First-principles data

Within r2SCAN with HSE06 band edges, the copper interstitial (Cu_i) in corundum-type gallium oxide (remark: a lower state may be missing; such peaks were too low in GaN) is found to have a luminescence peak if a centre of charge +1 captures a hole radiatively of 1.55 eV.
The silicon interstitial (Si_i) in 2H-molybdenum disulfide was studied in r2SCAN+rVV10 with HSE06 band edges (remark: a lower state may be missing; such peaks were too low in GaN), where its luminescence peak if a centre of charge +1 captures a hole radiatively equals 0.80 eV.
A germanium dopant on an aluminum site (Ge_Al) in alpha-aluminum fluoride was studied in r2SCAN with HSE06 band edges (remark: such peaks were too low in GaN; this method missed its lab check on levels), where its luminescence peak if a centre of charge -1 captures a hole radiatively equals 4.29 eV.
A tungsten dopant on a carbon site (W_C) in 4H-silicon carbide (P6_3mc, no. 186) (substitutional site 2b, coordination number 4 with Si ligands, mean bond length at the site 1.88 Å) was studied in r2SCAN with HSE06 band edges (remark: such peaks were too low in GaN), where its PL peak position for radiative electron capture by the +2 charge state equals 1.06 eV.
Within r2SCAN with HSE06 band edges, a nickel dopant on an aluminum site (Ni_Al) in YAG (YAG) (Ia-3d, no. 230) (substitutional site 16a, coordination number 6 with O ligands, mean bond length at the site 1.92 Å) (remark: such peaks were too low in GaN; this method missed its lab check on levels) is found to have a PL peak position for radiative electron capture by the 0 charge state of 2.40 eV.
Interstitial Fe in HfO2 (P42/nmc) was studied in r2SCAN with HSE06 band edges (remark: a lower state may be missing; such peaks were too low in GaN), where its PL peak position for radiative electron capture by the +3 charge state equals 2.53 eV.
An aluminum dopant on a tungsten site (Al_W) in tungstenite (tungsten disulfide) (P6_3/mmc, no. 194) was studied in r2SCAN+rVV10 with HSE06 band edges (remark: a lower state may be missing; the carriers may be the host's own; such peaks were too low in GaN; this method missed its lab check on levels), where its PL peak position for radiative electron capture by the 0 charge state equals 1.15 eV.
An iridium dopant on a zirconium site (Ir_Zr) in zircon-type ZrSiO4 was studied in r2SCAN with HSE06 band edges (remark: such peaks were too low in GaN), where its PL peak position for radiative electron capture by the 0 charge state equals 2.98 eV.
The sodium interstitial (Na_i) in alpha-quartz silica was studied in r2SCAN with HSE06 band edges + a polaron self-interaction correction (remark: a lower state may be missing; such peaks were too low in GaN), where its luminescence peak if a centre of charge 0 captures a hole radiatively equals 3.46 eV.
H on N's site in alpha-Si3N4 (P31c) (on the 2a site with 3 Si neighbours at a mean 1.73 Å) was studied in r2SCAN with HSE06 band edges (remark: a charge may not be stable; such peaks were too low in GaN), where its luminescence peak if a centre of charge -1 captures a hole radiatively equals 3.19 eV.
An aluminum dopant on a dysprosium site (Al_Dy) in cubic dysprosium oxide (substitutional site 8a, coordination number 6 with O ligands, mean bond length at the site 2.28 Å) was studied in r2SCAN with HSE06 band edges + a polaron self-interaction correction (remark: such peaks were too low in GaN), where its PL peak position for radiative electron capture by the +1 charge state equals 3.09 eV.
Within r2SCAN with HSE06 band edges, a fluorine dopant on a phosphorus site (F_P) in gallium phosphide (remark: such peaks were too low in GaN) is found to have a PL peak position for radiative electron capture by the +2 charge state of 1.10 eV.
Within r2SCAN with HSE06 band edges, interstitial Cr in rutile GeO2 (P42/mnm) (remark: a lower state may be missing; an unsure finite-size correction; such peaks were too low in GaN) is found to have a luminescence peak if a centre of charge +2 captures a hole radiatively of 1.08 eV.
Within r2SCAN with HSE06 band edges, a tungsten dopant on a lithium site (W_Li) in ferroelectric lithium tantalate (remark: an unsure finite-size correction; such peaks were too low in GaN) is found to have a luminescence peak if a centre of charge +4 captures a hole radiatively of 2.03 eV.
A tin dopant on a tantalum site (Sn_Ta) in B-tantalum pentoxide was studied in r2SCAN with HSE06 band edges (remark: such peaks were too low in GaN; this method missed its lab check on levels), where its PL peak position for radiative electron capture by the 0 charge state equals 2.32 eV.
A germanium dopant on a zirconium site (Ge_Zr) in ordered Hf0.5Zr0.5O2 (P-1, no. 2) (alloy with an ordered atomic arrangement) was studied in r2SCAN with HSE06 band edges (remark: such peaks were too low in GaN), where its luminescence peak if a centre of charge -2 captures a hole radiatively equals 2.44 eV.